Simulation summary

We ran HISS on a silicon-site vacancy (V_Si) in sinoite (disilicon dinitride oxide) (total spin moment of 1 μB in the -1 charge state and 0 μB in the -2 charge state, with a metastable structure in the -1 charge state) (remark: one charge is never the lowest (negative U); this method missed its lab check) and found that its (2-/-) charge transition level above the VBM is 2.81 eV and its (2-/-) charge transition level below the CBM is 4.62 eV.